DFT results

Compound & Space group & System & Functional & Remark & Result \\
\hline
PtPd3Al3Ge & R3 & substitutional lithium impurity at the palladium site (LiPd), 1 in 12 & PBEsol & - & DOS near EF (about ±0.4 eV) 0.280 states/eV per atom \\
Sc7Rh2Se2 & Imm2 & (010) surface, 21.0 Å film & vdW-DF3-opt2 & - & calculated bandgap energy 0.00 eV \\
RhPt2Al4 & R-3m & (10-11) face, 10.8 Å film & HSE12s & doubtful: it includes the strain energy of another functional's geometry & E_surf 1.81 J m⁻² \\
arsenic triselenide & - & substitutional silicon impurity at the arsenic site (SiAs) (6-fold site) in a sheet, 12.5% Si & r2SCAN & - & z_max − z_min of the atomic positions 5.991 Å; average of the 6 shortest interatomic distances from the doping site 2.500 Å; relative change in area per atom 0.354 % \\
K2LiSb & Cmcm & - & r2SCAN & - & unit cell dimension a 10.54 Å; length of lattice vector b 8.638 Å; lattice constant c 6.265 Å \\
Ni9ZnSi2 & P4/mmm & neutral antisite zinc on the silicon sublattice (ZnSi), 48-atom cell & PBEsol & - & DOS near EF (about ±0.4 eV) 0.968 states/eV per atom; spin polarization near the Fermi level -21.33 %; net spin magnetic moment per cell 7.405 Bohr magnetons; maximum spin magnetic moment on a single atom 0.324 Bohr magnetons \\
In3Se4 & R-3m & substitutional hafnium impurity at the indium site (HfIn) (6-fold site), 1 in 12 & MS0 & doubtful: it includes the strain energy of another functional's geometry & ΔE_sub -0.99 eV \\
La6IrP2Se3 & P-1 & neutral La interstitial, 36-atom cell, from the pure elements & r²SCAN+SOC & doubtful: it includes the strain energy of another functional's geometry & formation energy 3.19 eV \\
Ta2Cr3Mn & Cmmm & - & PET-OMat-S (machine-learned potential) & - & heat of formation 0.03 eV atom⁻¹ \\
Hf2Zr4TiN7 & Cm & neutral N vacancy (site 4 of 7), 42-atom cell & r2SCAN & - & average outward displacement of the defect's nearest neighbors 0.089 Å; greatest distance moved by any host atom 0.141 Å \\
BaBi5 & Immm & (100) face, 10.1 Å film & HSE06 & doubtful & DOS near EF (about ±0.2 eV) 0.432 states/eV per atom \\
Hf2MoPt & Fm-3m & - & r2SCAN & - & DOS near EF (about ±0.4 eV) 0.364 states/eV per atom \\
Ag5Cu2Au & Pmm2 & - & HSE06 & - & calculated bandgap energy 0.00 eV \\
Ba2Zn3In4Sn & P-4m2 & Sr substituting for Ba, 10% Sr & r2SCAN & - & unit cell dimension a 4.766 Å; lattice constant c 11.69 Å; average of the 16 shortest interatomic distances from the doping site 3.680 Å; volume change per atom -0.663 % \\
Bi2Sb2S3Te3 & C2/m & neutral S vacancy (6-fold site), 30-atom cell & TASK & - & calculated highest occupied to lowest unoccupied eigenvalue gap 0.096 eV \\
Cu4ZnCdPb2Te8 & Amm2 & - & r2SCAN & doubtful: it includes the strain energy of another functional's geometry & ΔE_mix vs. I-42m Cu2CdPbTe4 and I-42m Cu2ZnPbTe4 2.328 meV per atom \\
InGa4AsSb4 & R3m & (11-20) face, 4.3 Å film & r2SCAN & - & E_surf 0.40 J m⁻² \\
ZrCr6Ge6 & P6/mmm & - & r²SCAN+rVV10 & doubtful: it includes the strain energy of another functional's geometry & heat of formation -0.10 eV atom⁻¹ \\
A15 Ta3Pt & - & - & SCAN+rVV10 & - & DOS near EF (about ±0.4 eV) 0.928 states/eV per atom \\
rock-salt mercury telluride & Fm-3m & - & PBEsol & - & DOS near EF (about ±0.4 eV) 0.522 states/eV per atom \\
VGeSb & - & (100) thin film, about 7 Å thick (on the ordered crystal's own axes), with Ti for the outermost V & HSE06 & - & work function φ 4.08 eV \\
YCoGa & P-62m & (10-10) face, 6.0 Å film & HSE06 & - & work function φ 3.10 eV \\
Mg2RhSi & P63/mmc & neutral rhodium vacancy (VRh), 32-atom cell & r2SCAN & - & DOS near EF (about ±0.4 eV) 0.211 states/eV per atom \\
TiNb2Ru3 & P-3m1 & (11-20) face, 6.6 Å film & r2SCAN & - & calculated bandgap energy 0.00 eV \\